Calculated properties

With r²SCAN+rVV10, we obtain for the etch step (*O)3Si(OH) + HF(g) + HF(g) → (*O)2SiF(OH) + *OH + HF(g) (HF breaking the Si-O back bond, with a second HF as the proton's relay) on a-SiO2 (1.4 free OH nm⁻²) (initial d(Si-O) = 1.62, 1.63, 1.65, 1.66 Å at the reacting Si, 1.66 Å bond broken, cell area 1.45 nm²) (remark: not checked against measurements; a lower adsorbed state, with the proton already passed, may exist; one patch of a glass that a learned potential made; one site of one small amorphous model; the surface is metastable, as it has a lower form) a total adsorption energy of the two co-adsorbed reactants (negative for exothermic adsorption) of -1.38 eV.
With HSE06, we obtain for the point defect In_Hf in baddeleyite-type HfO2 (charge 0, spin 1/2, about C1 symmetry, nucleus: Hf with 7 O at 2.07 to 2.18 Å, 2.07 Å from the atom with the most spin) (remark: a lower, rearranged state exists) an integrated spin magnetization in the atom's Voronoi volume of -0.017 electrons, a PAW-sphere s spin population of the atom of -0.001 electrons, a p-orbital spin population in the atom's PAW sphere of -0.001 electrons and a d-projected spin magnetization within the atom's PAW sphere of -0.017 electrons.